{"formula": "ordered Ge₁.₅Sn₁.₅N₄", "sg": "R3̄m", "case": "+1% biaxial strain in the (11-20) plane", "xc": "HSE06@PBE", "calculated lowest direct band-gap energy E_dir [eV]": 1.495}
{"formula": "FeCo₂", "sg": "C2/m", "case": "-0.75% uniaxial strain along [001]", "xc": "PBEsol", "lattice parameter along the a axis [Å]": 10.88, "b [Å]": 2.465, "lattice parameter c [Å]": 4.890, "volumetric mass density [g/cm3]": 9.036, "⟨d_NN⟩ [Å]": 2.418, "shortest Co nearest-neighbour distance [Å]": 2.387}
{"formula": "NaBSe₂", "sg": "P3m1", "xc": "LDA", "formation energy per atom [eV per atom]": -0.13}
{"formula": "ordered PbS₀.₂₅Se₀.₇₅", "sg": "I4/mmm", "case": "+1.5% uniaxial strain along [001]", "xc": "PBEsol", "calculated VBM–CBM gap [eV]": 0.16}